We ran HSE06+D3 on AuS2Cl (C222_1) (uniaxial [100] strain of -1%) and found that its longest center-to-vertex distance in the Au coordination polyhedron is 2.459 Å and its average strain perpendicular to the loading direction is 0.304 %.
We ran r2SCAN on Ni8PdAuSn2 (P-1) (under 2.5 GPa) and found that its longest center-to-vertex distance in the Au coordination polyhedron is 2.734 Å and its dilatation ΔV/V is -1.292 %.
We ran r2SCAN on SrAuSn2 (Cmcm) (+2% uniaxial strain along [100]) and found that its longest center-to-vertex distance in the Au coordination polyhedron is 2.850 Å and its average strain perpendicular to the loading direction is -0.516 %.
When Ta4Au (Fmmm) (biaxial ε∥ = -0.8%, (001) plane) is calculated with r2SCAN, the longest center-to-vertex distance in the Au coordination polyhedron is 3.419 Å and the perpendicular strain ε⊥ along the (001) normal is 0.933 %.
We ran PBEsol on AuSn4InSb4 (P2) (under 4.5 GPa) and found that its longest center-to-vertex distance in the Au coordination polyhedron is 2.886 Å and its dilatation ΔV/V is -6.269 %.
We ran HSE06+D3 on AuCl3 (P2_1/c) (biaxial ε∥ = -1%, (001) plane) and found that its longest center-to-vertex distance in the Au coordination polyhedron is 2.345 Å.
When Sr4AuZn3 (Pmm2) is calculated with r2SCAN, the longest center-to-vertex distance in the Au coordination polyhedron is 2.688 Å.
We ran r2SCAN on YAu2Zn5 (Immm) (biaxial ε∥ = +1.5%, (001) plane) and found that its longest center-to-vertex distance in the Au coordination polyhedron is 2.702 Å and its perpendicular strain ε⊥ along the (001) normal is -1.543 %.
When FeAu2In (Pmmm) (uniaxial [100] strain of +3%) is calculated with PBEsol (remark: doubtful), the longest center-to-vertex distance in the Au coordination polyhedron is 2.900 Å.
When Pt2Ag5Au5 (Pmmm) (+2% uniaxial strain along [010]) is calculated with r2SCAN, the longest center-to-vertex distance in the Au coordination polyhedron is 2.948 Å and the average strain perpendicular to the loading direction is -0.772 %.
When Ti3Ag3Au (Cmmm) is calculated with PBEsol, the longest center-to-vertex distance in the Au coordination polyhedron is 3.315 Å.
We ran r2SCAN on NiPtAu2Ag4 (Pm) (biaxial ε∥ = +1.5%, (001) plane) and found that its longest center-to-vertex distance in the Au coordination polyhedron is 2.942 Å and its perpendicular strain ε⊥ along the (001) normal is -1.417 %.
When EuAu (Cmcm) (+1.6% biaxial strain in the (001) plane) is calculated with PBEsol, the longest center-to-vertex distance in the Au coordination polyhedron is 3.219 Å and the perpendicular strain ε⊥ along the (001) normal is -1.758 %.
We ran r2SCAN on Au4InSb3 (Cmmm) (biaxial ε∥ = -1.5%, (010) plane) and found that its longest center-to-vertex distance in the Au coordination polyhedron is 2.897 Å and its perpendicular strain ε⊥ along the (010) normal is 1.225 %.
We ran HSE06 on SrAu2GeO4 (I222) (uniaxial [010] strain of -2%) and found that its longest center-to-vertex distance in the Au coordination polyhedron is 2.058 Å and its average strain perpendicular to the loading direction is 0.582 %.
We ran r2SCAN on BaSrAu3 (Amm2) and found that its longest center-to-vertex distance in the Au coordination polyhedron is 3.471 Å.
We ran r2SCAN on Ag2AuSb4 (C2/m) (biaxial ε∥ = +1%, (001) plane) and found that its longest center-to-vertex distance in the Au coordination polyhedron is 2.928 Å and its perpendicular strain ε⊥ along the (001) normal is -1.928 %.
We ran r2SCAN on CuNi2AuIn2 (Cmmm) (+3% uniaxial strain along [001]) and found that its longest center-to-vertex distance in the Au coordination polyhedron is 3.602 Å and its average strain perpendicular to the loading direction is -0.636 %.
When AuAl (P2_1/m) (uniaxial [001] strain of +1%) is calculated with r2SCAN, the longest center-to-vertex distance in the Au coordination polyhedron is 3.316 Å.
When ZrAu3 (Pmmn) (biaxial ε∥ = +3%, (010) plane) is calculated with r2SCAN, the longest center-to-vertex distance in the Au coordination polyhedron is 3.060 Å and the perpendicular strain ε⊥ along the (010) normal is -3.427 %.
We ran r2SCAN on CaAu4In2 (I4/mmm) (biaxial ε∥ = -3%, (100) plane) (remark: doubtful) and found that its longest center-to-vertex distance in the Au coordination polyhedron is 3.040 Å.
When CsUAuTe3 (Cmcm) is calculated with PBEsol, the longest center-to-vertex distance in the Au coordination polyhedron is 2.765 Å.
When Ca5Au2 (C2/c) (uniaxial [010] strain of -3.6%) is calculated with r2SCAN, the longest center-to-vertex distance in the Au coordination polyhedron is 3.656 Å and the average strain perpendicular to the loading direction is 1.237 %.
We ran r2SCAN on Cu7PtAu (Imm2) (biaxial ε∥ = +0.8%, (100) plane) and found that its longest center-to-vertex distance in the Au coordination polyhedron is 2.700 Å and its perpendicular strain ε⊥ along the (100) normal is -0.822 %.